DFT results

LAK on r2SCAN geometries gives an In atom (neighbours O at 2.09, 2.10, 2.19, 2.20 and 2.22 Å; nearest metal Zn at 3.25 Å; 3.51 Å from the defect) at an O vacancy (charge +1; the missing O was bonded to 3 Ga; nearest metals Ga at 1.8 Å, Ga at 2.0 Å, Ga at 2.4 Å, Ga at 2.8 Å and Zn at 3.4 Å) in amorphous InGaZnO4 (cooled at 3 K/ps) (remark: not checked against measurements; a learned potential made the glass; the isotropic part lacks core polarization; this form is never the stable one in HSE06) a ¹¹⁵In hyperfine tensor average (A_xx + A_yy + A_zz)/3 of -32.1 MHz, an A_min(¹¹⁵In) (hyperfine principal value of smallest magnitude) of -31.3 MHz, an intermediate-magnitude principal value of the ¹¹⁵In hyperfine tensor of -32.1 MHz and a ¹¹⁵In hyperfine coupling tensor principal component (largest in magnitude) of -33.0 MHz. transition-state theory on HSE06-D3(BJ)//r2SCAN+rVV10 gives bis(cyclopentadienyl)dimethylhafnium adsorbed on a full inhibitor layer of butylphosphonic acid (bound by BuPO3H2 + OH* → PC4H10O3* + H2O; 3.4 per nm²), less one molecule per cell, on amorphous SiO₂ with 4.1 OH/nm² (1.45 nm² slab cell, gas phase at 10 Pa) (remark: not checked against measurements; one patch of a glass that a learned potential made; the slab has a lower form; with estimated vibrations) a common logarithm of the fraction of sites occupied by the intact molecule at equilibrium at 250 °C, disregarding reactions of -6.0.